compound & symmetry & functional & result \\
\hline
orthorhombic Bi1 Ca2 Sb1 Zn1 & Cmc2_1 & r²SCAN+rVV10 & rms vibrational amplitude of calcium along a single axis at T = 298 K 0.127 Å; rms vibrational amplitude of zinc along a single axis at T = 298 K 0.121 Å; rms vibrational amplitude of bismuth along a single axis at T = 298 K 0.115 Å; rms vibrational amplitude of antimony along a single axis at T = 298 K 0.096 Å \\
hexagonal Ru1 Te2 Zr6 & P-62m & PBEsol + SOC & room-temperature resistivity 56.0 μΩ·cm \\